Compound & Space group & System & Method & Smallest eigenvalue of the on-site force-constant matrix of Rh [eV/Å²] & Intermediate principal on-site spring constant k$_{mid}$ of rhodium [eV/Å²] & Rh self-force constant along the stiffest principal axis [eV/Å²] \\
\hline
rhombohedral ZnInGaO$_{4}$ (indium gallium zinc oxide) & R3m & Rh-for-In substitution, ordered model, charge q = 0 & DFT-HSE06 & 28.3 & 31.8 & 31.8 \\